Calculated properties

the reaction Co(CH2CCH2)(CO)2* → Co(CH2CCH2)(CO)* + CO* on Co(0001) by optB88-vdW//rev-vdW-DF2 (remark: this method puts whole depositions too far uphill) → reaction energy E_rxn, non-interacting separate adsorbates -0.28 eV
reaction Ti(N(CH3)2)3(Cp)* → Ti(N(CH3)2)2(Cp)* + N(CH3)2* on N/Ti-terminated TiN(100) by rev-vdW-DF2 (remark: this method puts whole depositions too far uphill) → reaction energy E_rxn, non-interacting separate adsorbates -1.44 eV
reaction cyclo[C(CH3)N(CH3)SiN(CH3)]* → SiN(C(CH3)(NCH3))(CH3)* on Ni/Si-terminated NiSi(010) (axes b < a < c) by rev-vdW-DF2 (remark: not checked against measurements) → reaction energy E_rxn, non-interacting separate adsorbates -0.43 eV
reaction AlH(dmap)* → AlH* + dmap* on Al/Cu-terminated η2-CuAl(001) (axes b < c < a), dmap: 1-dimethylamino-2-propoxide by RPBE//rev-vdW-DF2 (remark: this method puts whole depositions too far uphill) → reaction energy E_rxn, non-interacting separate adsorbates 0.50 eV
elementary step C2H5* + * → CH3* + CH2* on Ir(100) by rev-vdW-DF2 (remark: not checked against measurements) → reaction energy E_rxn, non-interacting separate adsorbates -0.20 eV
borophosphosilicate glass with three B and two P to 14 Si (modelled as Si28B6P4O75), reaction Si-O + HCl → Si-Cl + H-O of one molecule with one Si-O bond, at one 1.6 Å bond picked for a low product, with the attacked Si bonded to 4 O, and the leaving O to 1 B and 1 Si at an angle of 140° to the bond by r²SCAN+rVV10 (remark: this method missed its lab check on reaction energies; the glass is a bond-switching model) → E(product) − E(empty glass) − E(free molecule) -0.30 eV
Si(100)(2×1) with two F atoms per dimer (one on each Si), etch step (*Si)2(*SiF)SiF → the surface without it + SiF2(g) (SiF2 leaving, with its neighbour's F; biaxially strained by -2%), 1.14 nm² surface cell by r²SCAN+rVV10 (remark: this method missed its lab check on desorption; for the first to leave a perfect terrace) → reaction energy to separated products 4.51 eV
α-AlF3(01-12) at its fivefold site, ligand transfer F* + AlCl(CH3)2 → Cl* + AlF(CH3)2, which hands Cl to a top Al atom (originally bonded to 5 F), 1.92 nm² cell by HSE06-D3(BJ)//r²SCAN+rVV10 (remark: not checked against measurements; the ligand ends on another atom) → reaction energy at infinite separation of both reactants and products 0.10 eV
pristine GaAs(110), etch step (*AsH)(*F)GaF2 → the surface without it + GaF3(g) (GaF3 leaving; once the site has reacted with 3 HF), 1.35 nm² surface cell by RPBE//r²SCAN+rVV10 (remark: not checked against measurements) → reaction energy to separated products 0.97 eV, desorption energy of the gas-phase product 0.95 eV
elementary step CF3C(O)2CHC(CF3)O* + * → CHC(CF3)O* + CF3C(O)O* on Rh(100) by RPBE//rev-vdW-DF2 (remark: not checked against measurements) → reaction energy E_rxn, non-interacting separate adsorbates -1.53 eV
the reaction CH3O* → CH3* + O* on Si/Ti-terminated C54-TiSi2(131) (axes a < b < c) by r²SCAN+rVV10//rev-vdW-DF2 (remark: not checked against measurements) → reaction energy E_rxn, non-interacting separate adsorbates -1.33 eV
reaction AlCpCl2* → AlCpCl* + Cl* on Al-terminated NiAl(100) by RPBE//rev-vdW-DF2 (remark: this method puts whole depositions too far uphill; an adsorbate's ring lies on the surface, and has nearly left its metal) → reaction energy E_rxn, non-interacting separate adsorbates -0.05 eV